Simulation summary

With PBE, we obtain for HoAl4 [Imma, no. 74] a shear modulus of 49.5 GPa and an E-modulus of 122 GPa.

With DD-RSH-CAM with spin-orbit coupling, we obtain for RbCdAs [P6_3/mmc, no. 194] a theoretical DD-RSH-CAM minimum direct gap minus fundamental gap of 0.00 eV.

Calculations on Cs2PdCl6 [Fm-3m, no. 225] with r2SCAN+rVV10 yield a volume of 28.8 Å3/atom.

Calculations on r-BS with r2SCAN+rVV10 yield a density of 2.59 g/cm3 and a cohesive energy of the solid of 5.18 eV/atom.

With r2SCAN, we obtain for Ti3NbAl2 [I4/mmm] a net spin moment of 0.00 μ_B/atom.

Calculations on Ca9Ni [P-3m1, no. 164] with PBE yield a net spin moment of 0.00 μ_B/atom.

Calculations on Li8Ga3 [R-3m, no. 166] with the RPA on formation and cohesion (on PBEsol's orbitals) yield a formation energy in the random phase approximation of -0.23 eV/atom and a RPA atomization energy per atom of 2.02 eV/atom.

Calculations on Ba2UVO6 [Fm-3m, no. 225] with r2SCAN+U yield a volume of 14.7 Å3/atom.

Calculations on PdWF8 [Cmcm, no. 63] with r2SCAN+U+rVV10 yield a density of 4.90 g/cm3.

With r2SCAN, we obtain for Ba2CrRuO6 [R-3m, no. 166] a largest atomic magnetic moment of 2.17 Bohr magnetons, a net magnetization of 0.00 T and an energy change from FM to the most stable non-FM ordering of -340 meV per magnetic atom.

With r2SCAN+rVV10, we obtain for MgCd2S3 [P-3m1, no. 164] a density of 4.98 g/cm3 and a cohesive energy of the solid of 3.33 eV/atom.

Calculations on Pt4Sn [Cmmm, no. 65] with PBE yield a bulk modulus of 207 GPa.

With an optimally tuned hybrid (PBE-based, with a spin-orbit correction), we obtain for ordered Ga0.25Al0.75N [Pmn2_1, no. 31] a theoretical E_g,dir − E_g,fund (OT hybrid functional) of 0.00 eV.

With r2SCAN+U, we obtain for Mn3ZrF6 [R-3m, no. 166] a formation energy per atom of -2.49 eV/atom.

With r2SCAN+rVV10, we obtain for ordered Rb0.5Li0.5SbO3 [P-1, no. 2] a density of 5.21 g/cm3, an energy relative to the most stable decomposition products of 16 meV/atom and a cohesive energy of the solid of 4.35 eV/atom.

Calculations on LaMn3Cr4O12 [Im-3] with HSE06 yield a net spin moment of 0.00 μ_B/atom.